As vacancy in the interfacial region of pseudomorphic Al₀.₂₅Ga₀.₇₅As on GaAs(001), GaAs side of interface 1, depth 9.2 Å, 4 Ga first neighbours
functional: hybrid DFT (HSE06)
remark: one site in one model; the defect moves or rebonds away from this site; not converged with the cell's size; this method missed its lab check
thermodynamic charge transition level ε(-1/-3) referenced to the GaAs valence band maximum: 0.95 eV
conduction band minimum of GaAs minus the (-1/-3) charge transition level: 0.30 eV
thermodynamic charge transition level ε(-1/-3) referenced to the Al₀.₂₅Ga₀.₇₅As valence band maximum: 1.09 eV
conduction band minimum of Al₀.₂₅Ga₀.₇₅As minus the (-1/-3) charge transition level: 0.48 eV

RhCl(CO)₂* + O* → RhCl(CO)* + CO₂* step on the (100) surface of Rh
functional: harmonic transition-state theory on rev-vdW-DF2
remark: this method missed its lab check on barriers; the saddle is only one stage's, and another may be higher; a lower path, on which other bonds change too, may exist; DFT didn't follow the whole path
base-10 logarithm of the per-site forward rate constant in s⁻¹ at 200 °C and unit coverages: -1.1
base-10 logarithm of the per-site forward rate constant in s⁻¹ at 300 °C and unit coverages: 1.4
base-10 logarithm of the per-site forward rate constant in s⁻¹ at 400 °C and unit coverages: 3.1
log10 of the reverse rate constant in s⁻¹ at 300 °C, per site at unit coverages: 5.6

rhombohedral molybdenum disulfide, lithium interstitial (Liᵢ)
functional: r²SCAN+rVV10 with HSE06 band edges + a hydrogenic model with r²SCAN's band mass
remark: a lower state may be missing
(+1/0) charge transition level above the VBM: 1.35 eV
(+1/0) charge transition level below the CBM: 0.08 eV

AlN(101̄0) fully covered by OH on the top Al sites and H on the top N sites, one per site, reaction O-H* + InMe3 → O-InMe2* + CH4 (first ligand exchange), 0.93 nm² surface cell
functional: r²SCAN+rVV10
remark: this method missed its lab check on barriers
activation barrier relative to the adsorbed state: 0.59 eV
apparent barrier referenced to separated reactants: -0.42 eV
backward barrier from the adsorbed products: 1.60 eV
Ea,overall incl. desorption (largest energy increase from any state to a later one): 0.59 eV

amorphous InGaZnO4 of low density (5.53 g/cm³), O atom (bonded to 3 In and 1 Zn; 3.81 Å from the defect) at an O vacancy with one H 2.5 Å away (charge -1; as H on metal; the missing O was bonded to 4 In; the metals nearest to the vacant site are In at 1.9 Å, In at 2.0 Å, In at 2.5 Å, In at 2.7 Å and Ga at 3.6 Å)
functional: LAK on r²SCAN geometries
remark: such values missed their lab check; a learned potential made the glass; metals trap two of the electrons, and in HSE06 such forms are almost never as stable as charge +1; includes a lasting rearrangement of the glass
C_Q (e²qQ/h) of ¹⁷O: 0.97 MHz

β-Si₃N₄(0001) surface with 6.0 F and 6.0 NH per nm², C atom (in C2H5; bonded to 3 H and C) of reacted AlEt3 (split into C4H10AlF (with F from the slab, on F) and C2H5 (on Si)), coverage = 0.67/nm2
functional: PBEsol ΔSCF on r²SCAN+rVV10 geometries
remark: not checked against measurements; other products may be lower
C 1s binding energy shift relative to C bonded to 3 H and C in gas-phase AlEt3: -0.16 eV

amorphous InGaZnO₄ capped with amorphous SiO₂ (model no. 2), Zn atom (bonded to 4 O at 1.84 to 2.14 Å; 3.5 Å from the defect's centre; 1.6 Å into the amorphous InGaZnO4 from the interface) at an O vacancy with added H (charge +1; 0.1 Å into the amorphous SiO2 from the interface) in a stack
functional: PBEsol ΔSCF on HSE06 geometries
remark: atoms' shifts narrowly missed their lab check; one small model of the interface; includes a wider rearrangement of the stack
defect-induced shift in the Zn 2p binding energy of the same atom: 0.42 eV
initial-state component of the Zn 2p CLS vs. the same atom in the defect-free cell: 0.67 eV
Zn 2p ΔBE, final-state part (with defect minus without, same atom): -0.25 eV

isolated Au adatom at the B-type step (triangular microfacet) on Ag(111)
functional: transition-state theory on PBEsol with r²SCAN+rVV10's prefactor
remark: the same calculation in r2SCAN+rVV10 missed its lab check on barriers
rate constant k(25 °C) per path for hops along the step's lower edge: 43000 s⁻¹
rate constant k(100 °C) per path for hops along the step's lower edge: 1.4e+06 s⁻¹
rate constant k(250 °C) per path for hops along the step's lower edge: 7.3e+07 s⁻¹
rate constant k(400 °C) per path for hops along the step's lower edge: 6.6e+08 s⁻¹

hydroxylated anatase TiO2(001), with 4.7 terminal OH per nm², surface Ti atom (bonded to 4 O, and to O of the adsorbate; 1.4 Å below the adsorbate-free surface's top heavy atom) beside adsorbed atomic O, coverage 0.78 per nm²
functional: r²SCAN on r²SCAN+rVV10 geometries
remark: the real surface's full reconstruction is left out; a bond of the surface opens
Bader atomic charge q(Ti) in the electronic ground state: 2.26 e
net Bader charge of the core-ionized titanium atom, core-hole charge included: 2.07 e

wurtzite gallium nitride (P6₃mc), complex of a fluorine-on-nitrogen substitution and a fluorine-on-nitrogen substitution (F_N–F_N), charge state +1, total spin 1/2, approximate point group C1
functional: PBEsol on HSE06 geometries
remark: this charge is never the stable one
total net spin on fluorine atoms: 0.03 electrons
total net spin on gallium atoms: 0.60 electrons
total net spin on nitrogen atoms: 0.37 electrons

an O vacancy near the interface of amorphous La2O3 on amorphous SiO2, 5.9 Å into the amorphous SiO2 from interface 1, total charge +1, reaction: Si-H-Si → Si-Si + H on a nearby anion
functional: HISS + transition-state theory with a kT/h prefactor
remark: one path at one site in one model; the products have a lower arrangement; not checked against measurements
zero-point-corrected log10 of the reverse reaction rate in s⁻¹ at 125 °C: -2.2
zero-point-corrected log10 of the reverse reaction rate in s⁻¹ at 400 °C: 4.2

a Si vacancy near the interface of SiO2 on Si0.5Ge0.5(001) strained to Si, 7.9 Å into the Si0.5Ge0.5 from interface 1, at a site bonded to 2 Ge + 2 Si
functional: hybrid DFT (HSE06)
remark: one site in one model; this method missed its lab check
effective U for charge state -1: 0.25 eV

alpha-quartz silica, complex of a boron-on-silicon substitution and a hafnium-on-silicon substitution (B_Si–Hf_Si), charge 0, spin 1/2, about C1 symmetry, nucleus: Si with 4 O at 1.60 to 1.65 Å, 3.02 Å from the atom with the most spin
functional: r²SCAN on HSE06 geometries
net spin within the atom's Voronoi cell: -0.001 electrons

sphalerite-type cadmium telluride, nitrogen-on-tellurium substitution (N_Te), chemical potentials referenced to the elemental phases
functional: r²SCAN+rVV10 with HSE06 band edges
remark: not checked against measurements
defect formation energy with EF halfway between the VBM and CBM: 2.96 eV
thermodynamically stable charge state at EF = E_VBM + Eg/2: -1 e

ferroelectric orthorhombic hafnium oxide, complex of a silicon-on-hafnium substitution and a zirconium-on-hafnium substitution (Si_Hf–Zr_Hf), charge -1, spin 1/2, about C1 symmetry, nucleus: O with 1 Si at 1.69 Å, 1 Hf at 2.08 Å and 1 Zr at 2.26 Å, 1.69 Å from the atom with the most spin
functional: PBEsol on HSE06 geometries
remark: the electron may be partly the host's own
a_iso(¹⁷O): -33.2 MHz
electron–nuclear dipolar coupling constant T for ¹⁷O (A∥ = A_iso + 2T): -5.79 MHz
¹⁷O CQ: -3.28 MHz
net spin within the atom's Voronoi cell: 0.038 electrons

Si–H oxidation in Si(SiH₃)₃–H (Si model cluster) by HO₂⁻(aq), multistep oxidation pathway, [etchant] = 1 M, without additional explicit water
functional: ωB97M-V/SMD//B3LYP-D4
remark: this method missed its lab check; no saddle was found, so a constrained structure stands in for it; with so few waters the separated reactants lie too high, so the etchant seems too reactive
electronic energy change from the separated reactants to the first transition state (forming the Si-O bond): -21.3 kJ/mol

zinc-blende ZnS (F-43m), vacancy of Zn, net spin 1 μB at charge -1 and 0 μB at charge -2
functional: HISS
remark: one charge is never the lowest (negative U); this method missed its lab check
(−1/−2) charge transition level above the VBM: 1.14 eV
(−1/−2) charge transition level below the CBM: 2.78 eV

4H-silicon carbide, complex of antisite silicon on the carbon sublattice and the hydrogen interstitial (Si_C–Hᵢ), C k-site, spin moment 1 μB at q = 0, 0 μB at q = -1, not the ground-state structure at q = 0 but a metastable one
functional: HISS
remark: one charge is never the lowest (negative U); from an extrapolated curve; such barriers missed their lab check, and real ones can be far lower
classical h⁺ capture barrier (CCD curve crossing, q_initial = -1): 2.46 eV

cristobalite-like GeSe2 (I-42d), Ni on Ge's site
functional: DD-RSH-CAM
remark: less sure for a partly filled d or f shell; this method missed its lab check
(+1/−1) charge transition level above the VBM: 0.52 eV
(+1/−1) charge transition level below the CBM: 2.33 eV
(−1/−2) charge transition level above the VBM: 1.15 eV
(−1/−2) charge transition level below the CBM: 1.70 eV

theta-alumina (C2/m), complex of the hydrogen interstitial and the hydrogen interstitial (Hᵢ–Hᵢ), charge -1, spin 1/2, about C1 symmetry, nucleus: O with 3 Al at 1.77 to 1.88 Å, 2.26 Å from the atom with the most spin
functional: DD-PBE0 on HSE06 geometries
remark: this charge is never the stable one
a_iso(¹⁷O): -36.8 MHz
electron–nuclear dipolar coupling constant T for ¹⁷O (A∥ = A_iso + 2T): -6.51 MHz
¹⁷O CQ: 2.97 MHz
net spin within the atom's Voronoi cell: 0.037 electrons

CuBr(110) facet, vacancy left by removing a top Cu atom (originally bonded to 3 Br) and 1 Br, 1.78 nm² surface cell
functional: HSE06-D3(BJ)//r²SCAN+rVV10
remark: not checked against measurements; the whole slab distorted, so it may not be the real surface
change in energy once the other metal atoms can change sites: 0.18 eV

amorphous HfO2 on amorphous Al2O3, O vacancy (charge 0; 0.5 Å into the amorphous HfO2 from the interface; nearest its centre are Hf at 1.8 Å, Al at 1.8 Å and O at 2.2 Å) in a stack
functional: PBEsol on HSE06 geometries
remark: atoms' shifts narrowly missed their lab check; one small model of the interface
initial-state Hf 4f BE with the defect minus that without it, for one atom 1.8 Å from the defect center: -0.61 eV
initial-state Al 2p BE with the defect minus that without it, for one atom 1.8 Å from the defect center: -0.52 eV
initial-state O 1s BE with the defect minus that without it, for one atom 2.2 Å from the defect center: 0.40 eV
initial-state Hf 4f BE with the defect minus that without it, for one atom 2.4 Å from the defect center: 0.01 eV
initial-state O 1s BE with the defect minus that without it, for one atom 2.4 Å from the defect center: 0.05 eV
initial-state O 1s BE with the defect minus that without it, for one atom 2.5 Å from the defect center: 0.17 eV

the aqueous cleavage of the Si-Si bond of Si(SiH3)2(OH)-SiH3 (a cluster model of silicon) by OH⁻, 6 further explicit waters, etchant at 1 mol/L, associative path
functional: B3LYP-D4/C-PCM
remark: this method missed its lab check
Gibbs free energy at 25 °C of the upper point relative to the lower point (points taken from the ωB97M-V barrier): 58.6 kJ/mol

SiH₃CH₃ coadsorbed with a pre-existing Cp adlayer (1.9 per nm²) on Co/Si-terminated CoSi(100), surface cell area 1.56 nm²
functional: optB88-vdW//rev-vdW-DF2
remark: the same calculation in rev-vdW-DF2 missed its lab check on clean surfaces; it may split as it lands
adsorption energy ΔE_ads (exothermic negative): -1.17 eV